DFT results

* C24H20N4 (space group I-42m, #121): r2SCAN+rVV10 mean Bader atomic volume of carbon 10.0 Å^3, mean Bader atomic volume of hydrogen 6.3 Å^3, mean Bader atomic volume of nitrogen 11.8 Å^3
* SrCu3Si (space group Imma): r²SCAN mean Bader atomic volume of strontium 19.4 Å^3, mean Bader atomic volume of copper 16.9 Å^3, mean Bader atomic volume of silicon 20.0 Å^3
* ordered Na0.5Li0.5H (space group R-3m, #166): r²SCAN mean Bader atomic volume of sodium 9.1 Å^3, mean Bader atomic volume of lithium 3.8 Å^3, mean Bader atomic volume of hydrogen 15.4 Å^3
* lutetium iridium germanide Lu4Ir7Ge6 (space group Im-3m, #229): r²SCAN mean Bader atomic volume of lutetium 12.9 Å^3, mean Bader atomic volume of iridium 19.8 Å^3, mean Bader atomic volume of germanium 15.5 Å^3
* CrB-type ScGa: r²SCAN mean Bader atomic volume of scandium 12.7 Å^3, mean Bader atomic volume of gallium 27.1 Å^3
* Ba4Nd4Zn3PtO15 (space group P63mc, #186): r²SCAN mean Bader atomic volume of barium 23.0 Å^3, mean Bader atomic volume of neodymium 16.0 Å^3, mean Bader atomic volume of zinc 10.7 Å^3, mean Bader atomic volume of platinum 11.7 Å^3, mean Bader atomic volume of oxygen 13.8 Å^3
* intermetallic Mg3Mn2Ga (space group Fd-3m, #227): r²SCAN mean Bader atomic volume of magnesium 9.2 Å^3, mean Bader atomic volume of manganese 29.5 Å^3, mean Bader atomic volume of gallium 24.3 Å^3
* intermetallic Hf4Ni3Rh (space group Pmm2, #25): r²SCAN mean Bader atomic volume of hafnium 14.2 Å^3, mean Bader atomic volume of nickel 17.8 Å^3, mean Bader atomic volume of rhodium 21.6 Å^3
* Lu(NH3)Cl3 (space group P-1, #2): r2SCAN+rVV10 mean Bader atomic volume of lutetium 13.2 Å^3, mean Bader atomic volume of nitrogen 17.2 Å^3, mean Bader atomic volume of hydrogen 3.8 Å^3, mean Bader atomic volume of chlorine 32.9 Å^3
* intermetallic IrZnBi (space group I4/mmm, #139): r²SCAN mean Bader atomic volume of iridium 21.3 Å^3, mean Bader atomic volume of zinc 12.3 Å^3, mean Bader atomic volume of bismuth 23.1 Å^3
* francium bismuth fluoride FrBiF6 (space group R-3, #148): r²SCAN mean Bader atomic volume of francium 40.2 Å^3, mean Bader atomic volume of bismuth 11.6 Å^3, mean Bader atomic volume of fluorine 17.5 Å^3
* silver tin selenide Ag5SnSe6 (space group C2/m, #12): r²SCAN mean Bader atomic volume of silver 18.8 Å^3, mean Bader atomic volume of tin 17.0 Å^3, mean Bader atomic volume of selenium 25.0 Å^3
* CsMn(SCN)3 (space group P21/c, #14): r²SCAN mean Bader atomic volume of cesium 39.4 Å^3, mean Bader atomic volume of manganese 11.0 Å^3, mean Bader atomic volume of carbon 11.4 Å^3, mean Bader atomic volume of nitrogen 19.4 Å^3, mean Bader atomic volume of sulfur 30.8 Å^3
* rhodium titanium telluride RhTi3Te6 (space group R-3, #148): r²SCAN mean Bader atomic volume of rhodium 17.8 Å^3, mean Bader atomic volume of titanium 11.1 Å^3, mean Bader atomic volume of tellurium 32.2 Å^3
* C14H14CdCl2N2O4 (space group P-1, #2): r2SCAN+rVV10 mean Bader atomic volume of nitrogen 13.4 Å^3, mean Bader atomic volume of hydrogen 4.9 Å^3, mean Bader atomic volume of cadmium 15.8 Å^3, mean Bader atomic volume of carbon 9.5 Å^3, mean Bader atomic volume of oxygen 17.4 Å^3, mean Bader atomic volume of chlorine 31.1 Å^3
* lithium terbium holmium selenide Li3TbHo2Se6 (space group C2/m, #12): r²SCAN mean Bader atomic volume of lithium 4.1 Å^3, mean Bader atomic volume of terbium 16.6 Å^3, mean Bader atomic volume of holmium 15.7 Å^3, mean Bader atomic volume of selenium 36.0 Å^3
* C5H3Cl2HgI2N (space group C2/c): r2SCAN+rVV10 mean Bader atomic volume of mercury 25.6 Å^3, mean Bader atomic volume of carbon 9.8 Å^3, mean Bader atomic volume of nitrogen 15.3 Å^3, mean Bader atomic volume of hydrogen 6.1 Å^3, mean Bader atomic volume of iodine 47.6 Å^3, mean Bader atomic volume of chlorine 31.1 Å^3
* Mn3Sn (space group Pmmn): r²SCAN mean Bader atomic volume of manganese 14.1 Å^3, mean Bader atomic volume of tin 22.5 Å^3
* ordered Ta0.5Nb0.5Mn2 (space group P-3m1, #164): r²SCAN mean Bader atomic volume of tantalum 16.7 Å^3, mean Bader atomic volume of niobium 16.1 Å^3, mean Bader atomic volume of manganese 13.5 Å^3
* CoSb2F12 (space group P-1, #2): r2SCAN+U+rVV10 mean Bader atomic volume of cobalt 9.1 Å^3, mean Bader atomic volume of antimony 8.3 Å^3, mean Bader atomic volume of fluorine 13.9 Å^3
* potassium calcium bismuth chloride KCaBiCl6 (space group P-31c, #163): r2SCAN+rVV10 mean Bader atomic volume of potassium 21.8 Å^3, mean Bader atomic volume of calcium 13.1 Å^3, mean Bader atomic volume of bismuth 20.3 Å^3, mean Bader atomic volume of chlorine 36.4 Å^3
* intermetallic Nb6NiGa2 (space group P-62m, #189): r²SCAN mean Bader atomic volume of niobium 16.5 Å^3, mean Bader atomic volume of nickel 15.7 Å^3, mean Bader atomic volume of gallium 18.0 Å^3
* gallium tin antimonide Ga2SnSb (space group I-42d, #122): r2SCAN+rVV10 mean Bader atomic volume of gallium 22.8 Å^3, mean Bader atomic volume of tin 32.7 Å^3, mean Bader atomic volume of antimony 36.0 Å^3
* C13H17NO2Se (space group P-1): r2SCAN+rVV10 mean Bader atomic volume of carbon 9.3 Å^3, mean Bader atomic volume of hydrogen 6.6 Å^3, mean Bader atomic volume of oxygen 15.5 Å^3, mean Bader atomic volume of nitrogen 12.5 Å^3, mean Bader atomic volume of selenium 37.8 Å^3